Calculated properties

BeAg2SiTe2Se2 [C2] by WC (remark: doubtful) => hole mass (harmonic mean over directions) 0.723 m_e
tin selenide [P2_1/m], isolated sheet, N = 2 layers by r2SCAN (remark: doubtful: the cells may differ in a second way, such as a distortion that only some of them made, so their differences needn't come from the stated change) => hole mass (harmonic mean over directions) 0.237 m_e
CaY2Se4 [Imma] by LDA => hole mass (harmonic mean over directions) 0.595 m_e
KYTe4 [P4/nbm] by r2SCAN => hole mass (harmonic mean over directions) 0.371 m_e, shear modulus (Hill average) 17.95 GPa, Young's modulus (Hill average) 44.54 GPa, elastic constant C11 63.95 GPa, elastic constant C12 39.72 GPa, elastic constant C13 10.03 GPa
ZrHf2SeS5 [Cm] by r2SCAN+D3(BJ) => hole mass (harmonic mean over directions) 0.761 m_e, shear modulus (Hill average) 26.08 GPa, Young's modulus (Hill average) 63.59 GPa, energy of mixing from ZrHf2Se6 and ZrHf2S6 in the P-31m structure 1.380 meV/atom, Poisson's ratio (Hill average) 0.219
Ca2HgI4 [R-3m], sheet, 1 layer by LDA => hole mass (harmonic mean over directions) 3.475 m_e
Zn2Cd4S5Se [P1] by AM05 => hole mass (harmonic mean over directions) 0.311 m_e, energy of mixing from Zn6S5Se and Cd6S5Se in the C222 structure 6.808 meV/atom
InSiTe3, sheet by HSE06 => hole mass (harmonic mean over directions) 0.333 m_e
YInSe3 [R3m] by LDA => hole mass (harmonic mean over directions) 0.410 m_e
WMoS2Te2 [Pm] by r2SCAN+D3(BJ) => hole mass (harmonic mean over directions) 0.885 m_e, median energy of the optical transitions 3.670 eV
MgCdS2 [Cm] by TASK => hole mass (harmonic mean over directions) 0.714 m_e
Sr3SiCl2 [Immm] by r2SCAN (remark: doubtful: the gap is so narrow that the bands may be inverted) => hole mass (harmonic mean over directions) 0.306 m_e